Calculated properties

At the HSE level, VPd2Ni (P4/mmm) (on the lattice of VPd2Au) shows a density of states within about 0.2 eV of the Fermi energy of 0.417 states/eV per atom, a spin polarization P close to the Fermi level of 10.93 % and a max. atomic spin moment m_s of 2.296 Bohr magnetons.

According to DFT-LDA, TiAl (Fd-3m) (remark: doubtful; without LO-TO splitting) has a highest optical phonon frequency at Γ of 319 cm^-1.